Calculated properties

[HSE06] Mo6Pt7 (space group R-3m): calculated band gap = 0.00 eV
[GAM] Fe5PtPdNi (space group Amm2): electronic DOS in a window of about ±0.4 eV centered on the Fermi energy = 0.865 states/eV per atom, spin polarization ratio near the Fermi energy = -68.57 %, highest spin moment of any atom = 2.922 μ_B
[PBEsol] CdBe2S2Se (space group R3m): Debye temperature from elastic wave velocities = 365.2 K
[TASK] face-centered cubic Ar, P = 8 GPa (remark: doubtful): harmonic mean of the directional hole effective masses = 1.550 m₀
[r2SCAN] Y4Ga3Sn (space group Pmm2): E_form = -0.81 eV per atom
[r2SCAN] SrRu2GeAs (space group Cm): electronic DOS in a window of about ±0.4 eV centered on the Fermi energy = 0.451 states/eV per atom, total energy with respect to the I4mm-ordered phase = 3.216 meV atom⁻¹
[HLE16] AgCuAl2Se4 (space group Amm2): calculated band gap = 1.75 eV
[LDA] La2Ir4GeSi3 (space group P-4m2), -3.6% biaxial strain in the (001) plane: calculated band gap = 0.00 eV
[r2SCAN] Sn7S2Se2Te3 (space group R-3m), -1.2% biaxial strain in the (0001) plane: strain energy Es = 1.872 meV atom⁻¹, average in-plane stress (tensile positive) = -0.884 GPa
[vdW-DF-cx] YIr2In (space group P63/mmc): electronic DOS in a window of about ±0.2 eV centered on the Fermi energy = 1.032 states/eV per atom
[PBEsol+SOC] PtNi4 (space group I4/mmm), spins antiparallel between neighbouring (100) planes (remark: doubtful: a label or description may not fit the structure that was computed): net spin moment = 0.00 Bohr magnetons per atom
[r2SCAN] Mg2ZnP2 (space group Ibam): E_form = -0.55 eV per atom
[LDA] YReNi4 (space group F-43m) (remark: doubtful: it includes the strain energy of another functional's geometry): E_form = 0.03 eV per atom
[RPA@r2SCAN] MnO4 (space group P2/m), spins ferromagnetic (remark: doubtful: it includes the strain energy of another functional's geometry): E_form = -0.67 eV per atom
[PBEsol] ordered Al2Te0.5Se2.5 (space group C2): bulk modulus B0 = 76 GPa
[r2SCAN] BaAl2Zr2O8 (space group P-3): electron effective mass = 0.54 m₀